DFT results

When Ca₂Ta₂O₇(110) (Fd3̄m)/TiO₂(101) (I4₁/amd) is calculated with r2SCAN+rVV10, the interface separation energy is 1.08 J/m², the smallest cross-interface atomic separation is 1.95 angstrom and the interface dipole Δ is -0.955 eV.
We ran r2SCAN+rVV10 on Co(0001) on top of rock salt-structured NbN(001) and found that its work of interfacial separation per unit area is 2.60 J/m², its work of adhesion W_ad (at most 2γ_metal) is 2.60 J/m², its contact angle is 88.9 degrees and its interlayer distance at the interface is 2.24 angstrom.